DFT results

Ge4Te3S in P2/c, #13, (021) face | r2SCAN+rVV10 | surface energy 0.35 J/m2
CsSCN in Pnma, #62, (100) face | r2SCAN meta-GGA | surface energy 0.13 J/m2
Ti3ZnB4 (titanium zinc boride) in P-6m2, #187, (0001) face | r2SCAN meta-GGA | surface energy 1.85 J/m2
BeZnSn2As4 (beryllium zinc tin arsenide) in I-4, #82, (101) face | r2SCAN+rVV10 (remark: may be polar) | surface energy 0.98 J/m2
chalcopyrite CdGeAs2, (101) face | r2SCAN+rVV10 | surface energy 0.81 J/m2
Sr2MoO4 (strontium molybdenum oxide) in Cmce, #64, (100) face | r2SCAN+U | surface energy 1.04 J/m2
ScFeC2 in P4/nmm, (111) surface, no spin | r2SCAN meta-GGA | surface energy 1.62 J/m2
CaHf3N4 (calcium hafnium nitride) in P63/mmc, #194, (10-11) face | r2SCAN meta-GGA | surface energy 2.02 J/m2
Ba2Ti11O24 (barium titanium oxide) in P-1, #2, (11-1) face | r2SCAN meta-GGA | surface energy 0.71 J/m2
Al27TlCu8As18Se18 in P-4m2, #115, (001) face | r2SCAN meta-GGA (remark: may be polar) | surface energy 0.50 J/m2
kesterite ZnAg2GeSe4, (100) face | r2SCAN+rVV10 | surface energy 0.56 J/m2
Ba2Ge2Te5 in Pna21, #33, (100) face | r2SCAN+rVV10 | surface energy 0.48 J/m2